Computed values

GeV3OS4 (P2) was studied in r²SCAN+rVV10, where its largest atomic moment equals 1.85 μB, its magnetisation equals 0.00 T, its size of the spin polarisation at Fermi level equals 0.00 % and its lead of parallel spins over the best other order equals -120 meV per magnetic atom.
Within r2SCAN, the (0001) TiNb3Be2B6 surface (P6/mmm) is found to have a surface energy of 3.72 J/m².
Within r2SCAN, MnCoGe2 (P21) is found to have a formation energy of -0.01 eV per atom.
Li2VMo3N6 (P6322) was studied in r2SCAN, where its density equals 6.52 g/cm³, its energy above competing phases equals -40 meV/atom, its cohesive energy equals 5.37 eV/atom and its states at Fermi level equals 0.11 per eV per atom.
Within r²SCAN+rVV10, Co5SiP2 (P1) (remark: the magnetic order is undecided) is found to have a magnetic moment of 0.06 μB per atom.
Within r²SCAN+rVV10, KMnSb (P4/nmm) is found to have a magnetic moment of 0.00 μB per atom.
Cr4Sb2P3 (P2_1/m) was studied in r²SCAN+rVV10, where its formation energy equals -0.34 eV per atom.
Within r2SCAN, chalcopyrite AgInS2 (I-42d) is found to have a shear modulus of 15 GPa and a Young's modulus of 41 GPa.
TiWN2 (P4/mmm) was studied in derived from r²SCAN and from the RPA on formation and cohesion (on r²SCAN's orbitals), where its excess of the RPA's formation energy over the functional's equals 0.09 eV per atom.
Li2Ti2VN5 (Ama2) was studied in r2SCAN, where its formation energy equals -1.33 eV per atom.
MgCr2ZrTe5 (C2/m) was studied in r²SCAN+rVV10, where its density equals 6.09 g/cm³, its energy above competing phases equals 51 meV/atom, its cohesive energy equals 3.80 eV/atom and its states at Fermi level equals 0.43 per eV per atom.
Within r2SCAN, ZrIBr (P31m) is found to have a bulk modulus of 16 GPa.
Al4TaNb3O16 (P2) was studied in r2SCAN, where its magnetic moment equals 0.00 μB per atom.
ordered In0.5Ga0.5Se (R3m) was studied in r²SCAN+rVV10, where its density equals 5.30 g/cm³, its energy above competing phases equals 28 meV/atom and its cohesive energy equals 3.41 eV/atom.
ZrReN2 (Pnma) was studied in PBEsol, where its magnetic moment equals 0.00 μB per atom.
ZrSi3 (Cmcm) was studied in r2SCAN, where its density equals 4.05 g/cm³, its energy above competing phases equals 183 meV/atom, its cohesive energy equals 5.23 eV/atom and its states at Fermi level equals 0.26 per eV per atom.
Within r2SCAN, YMo4N5 (Pmma) is found to have a calculated band gap of 0.00 eV.
Within PBEsol+DMFT at 600 K with a fixed double counting, paramagnetic, Ti5Fe2SiC5 (P4/mmm) (double counting: fixed, bands: pbesol, kelvin: 600) is found to have a paramagnet's gap by DMFT of 0.0 eV, a mass enhancement by DMFT of 2.37, an electronic heat capacity coefficient γ by DMFT, per formula unit of 41.3 mJ/(mol K²), a paramagnet's largest lasting local moment along one axis by DMFT of 1.09 μB and a largest instantaneous local moment along one axis by DMFT of 1.98 μB.
Within r²SCAN+U, Mg2CdFeSb8O24 (Pmmm) is found to have a density of 6.29 g/cm³ and an energy above competing phases of 20 meV/atom.
Within a photovoltaic cell's simulation (drift-diffusion, with HSE06's gap and AMSET on r²SCAN's bands), monoclinic lead(II) chromate (light: 405, lifetime: 1, gap: HSE06, bands: semilocal) is found to have a cell efficiency under the laser at 405 nm of 57.6 %, an open-circuit voltage under the laser at 405 nm of 2.19 V, a short-circuit current per watt under the laser at 405 nm of 305 mA/W and a fill factor under the laser at 405 nm of 86 %.
Sr3La2As4 (R-3m) was studied in r2SCAN, where its magnetic moment equals 0.00 μB per atom.
Within r2SCAN, Nb10Mo2Sb4H (P-4m2) is found to have a density of 9.18 g/cm³, a cohesive energy of 5.48 eV/atom and a states at Fermi level of 0.426 per eV per atom.
Ti5SiSb2 (Pnma) was studied in r2SCAN, where its shear modulus equals 68 GPa and its Young's modulus equals 173 GPa.
BaMnTaO5 (C2/m) was studied in r²SCAN+U, where its volume equals 12.9 Å³ per atom.
Within r2SCAN, LiBeGe14Bi (F-43m) is found to have a volume of 22.2 Å³ per atom.
CoSnNbO6 (P21212) was studied in r²SCAN+U+rVV10, where its formation energy equals -2.13 eV per atom.
Tl6Si2O7 (P-3) was studied in DD-r²SCANH with spin-orbit coupling, where its calculated band gap equals 2.83 eV.
Within r2SCAN, Ga2GeO5 (Pnma) is found to have a formation energy of -1.95 eV per atom.
Within r²SCAN+DMFT at 600 K, paramagnetic, orthorhombic perovskite CaCrO3 (double counting: following, kelvin: 600) is found to have a paramagnet's gap by DMFT of 0.0 eV, a paramagnet's largest lasting local moment along one axis by DMFT of 1.79 μB and a largest instantaneous local moment along one axis by DMFT of 2.27 μB.
Within r2SCAN, LaTa2NbN6 (Pnma) is found to have a volume of 12.9 Å³ per atom.
Ba2CoCu2N2 (Cmce) was studied in PBEsol, where its largest atomic moment equals 1.20 μB, its magnetisation equals 0.10 T, its size of the spin polarisation at Fermi level equals 56 % and its lead of parallel spins over the best other order equals 13 meV per magnetic atom.
Within r²SCAN+rVV10, Co2Sc2Se5 (Cmc2_1) is found to have a volume of 22.6 Å³ per atom.